DFT results

With r²SCAN, we obtain for the Hf-Ir-Cu compound HfIr₂Cu (P4/mmm, tetragonal) a field gradient Vzz (Hf) of -9.06 ×10²¹ V/m², a quadrupole coupling size (Hf) of 738 MHz, a highest NQR line (Hf) of 158 MHz, a field gradient Vzz (Ir) of 12.3 ×10²¹ V/m² and a field gradient's asymmetry (Ir) of 0.70.

With HSE, we obtain for the complex formed by a missing O atom and substitutional Ge on the Ga site in β-Ga₂O₃ (C2/m, monoclinic) (remark: Ge_Ga–v_O(+3) is lower with its parts further apart) a binding energy (positive if they attract) (Fermi level at the host's own trapped hole's level) of -0.78 eV and a binding energy (positive if they attract) (Fermi level at mid-gap) of -0.78 eV.

Calculations on the Pd-Cu compound Pd₄Cu (I4/mmm, tetragonal) with r²SCAN yield a spin wave stiffness of 525 meV Å² and an exchange stiffness of 3.2 pJ/m.

With r2SCAN with HSE06 band edges, we obtain for N on O's site in Y2O2Te (I4/mmm) (in the growth that favours it most) a formation energy with Fermi level at valence band top (charge 0) of 1.36 eV and a formation energy with Fermi level at valence band top (charge -1) of 1.37 eV.

Calculations on the Cr-Mn-Al compound Cr₃MnAl₂ (P4mm, tetragonal) with r2SCAN + spin-orbit coupling yield a magnetic anisotropy constant of -0.099 MJ/m³ and a magnetic anisotropy energy of -0.013 meV per magnetic atom.

Calculations on ZnSeF (C2) with r²SCAN yield a rms displacement at 298 K (F, a) of 0.179 Å, a rms displacement at 298 K (F, b) of 0.150 Å and a rms displacement at 298 K (F, c) of 0.160 Å.

With r2SCAN + spin-orbit coupling, we obtain for the Fe-Pd-Pt compound Fe₂PdPt₉ (P4/mmm, tetragonal) a magnetic anisotropy constant of -1.04 MJ/m³ and a magnetic anisotropy energy of -0.58 meV per magnetic atom.

With r2SCAN+rVV10, we obtain for the potassium mercury rhodium chloride KHgRhCl₆ (P3̄1c, trigonal) a field gradient Vzz (Hg) of 8.90 ×10²¹ V/m² and a field gradient's asymmetry (Hg) of 0.00.

With r2SCAN+rVV10, we obtain for the Mössbauer hyperfine parameters of 197Au in lead gold chloride Pb₅AuCl₁₂ (C2/m, monoclinic) a quadrupole splitting (Au) of 0.49 mm/s, a field gradient Vzz (Au) of 4.49 ×10²¹ V/m² and a field gradient's asymmetry (Au) of 0.39.

With r²SCAN, we obtain for the Fe-Pt-Ag compound Fe₂Pt₉Ag (P4/mmm, tetragonal) a field gradient Vzz (Fe) of -0.13 ×10²¹ V/m².

Calculations on the Ta-Mn-Ir-Zn compound TaMnIrZn (I4̄m2, tetragonal) with r²SCAN yield a quadrupole coupling size (Mn) of 3.56 MHz, a highest NQR line (Mn) of 1.07 MHz, a field gradient Vzz (Ir) of -0.26 ×10²¹ V/m², a field gradient's asymmetry (Ir) of 0.00, a quadrupole coupling size (Ir) of 5.23 MHz and a highest NQR line (Ir) of 2.61 MHz.

Calculations on electrons in ScGaF6 (Fm-3m) with HSE06 + spin-orbit coupling yield a highest power factor over relaxation time (600 K) of 17 ×10¹⁰ W/(m K² s) and a highest power factor over relaxation time (900 K) of 20 ×10¹⁰ W/(m K² s).

Calculations on Li2Hg2In (P4/mbm) with r²SCAN yield a field gradient Vzz (Hg) of 10.8 ×10²¹ V/m² and a field gradient's asymmetry (Hg) of 0.78.

With r2SCAN + spin-orbit coupling, we obtain for Tl2AgCrCl6 (C2/m) a magnetic anisotropy constant of 0.0015 MJ/m³ and a magnetic anisotropy energy of 0.0022 meV per magnetic atom.

With r²SCAN, we obtain for the actinium mercury fluoride Ac₂HgF₈ (C2/m, monoclinic) a field gradient Vzz (Hg) of -24.4 ×10²¹ V/m², a field gradient's asymmetry (Hg) of 0.17, a quadrupole coupling size (Hg) of 228 MHz, a highest NQR line (Hg) of 115 MHz and a field gradient's asymmetry (Ac) of 0.36.

With r²SCAN, we obtain for CrFeRuGa (Imm2) a states at the Fermi level per eV per atom of its element (Cr 3d) of 0.85, a states at the Fermi level per eV per atom of its element (Fe 3d) of 0.89, a states at the Fermi level per eV per atom of its element (Ru 4d) of 0.55, a states at the Fermi level per eV per atom of its element (Ga 4s) of 0.062 and a states at the Fermi level per eV per atom of its element (Ga 4p) of 0.22.

Calculations on tetragonal NbP (001) on rhombohedral SrCeN₂ (101̄4) with r2SCAN+rVV10 (remark: this method failed a lab check: work of separation) yield a work of separation of 0.85 J/m².

With r²SCAN, we obtain for the Ca-Au-In compound Ca₂Au₂In (P4/mbm, tetragonal) a quadrupole coupling size (Au) of 328 MHz and a highest NQR line (Au) of 167 MHz.

Calculations on Li₃Ni(PO₄)₂ (C2/m, monoclinic) with HSE yield a sizes of the largest moments within atomic spheres (Ni) of 2.21 μB and a sizes of the largest moments within atomic spheres (O) of 0.14 μB.

Calculations on the manganese rhodium phosphide Mn₃RhP₂ (Pmc2₁, orthorhombic) with r2SCAN + spin-orbit coupling yield an orbital moments (spins along c, Rh) of 0.018 μB.

Calculations on the lanthanum oxide LaO (I4̄3m, cubic) with r2SCAN+rVV10 yield an energy above hull of 111 meV/atom, a cohesive energy of 6.56 eV/atom, a states at Fermi level of 0.39 per eV per atom and an unenhanced Sommerfeld coefficient of 1.86 mJ/(mol K²).

With r2SCAN with HSE06 band edges, we obtain for S on N's site in Ba2Si5N8 (Pmn21) (site 2a at 0 0.8 0.84, in the growth that favours it most) (remark: further charges may be stable) a formation energy with Fermi level at valence band top (charge +1) of 1.60 eV.

With r²SCAN, we obtain for the lanthanum yttrium nitride La₂Y₃N₄ (C2/m, monoclinic) a volume of 17.9 Å³/atom.

With r²SCAN, we obtain for CrAs₂F (P1̄, triclinic) a states at the Fermi level per eV per atom of its element (Cr 3d) of 0.26, a states at the Fermi level per eV per atom of its element (As 4s) of 0.024, a states at the Fermi level per eV per atom of its element (As 4p) of 0.22 and a states at the Fermi level per eV per atom of its element (F 2p) of 0.017.